[r2SCAN] FeCo2O4 (space group Imma), Mn substituting for Co (4-fold site), 25% Mn: lattice constant a = 5.825 Å, lattice constant b = 5.916 Å, lattice constant c = 8.301 Å, mean distance from the doped site to its 4 nearest neighbours = 1.998 Å, change in volume per atom = 2.191 %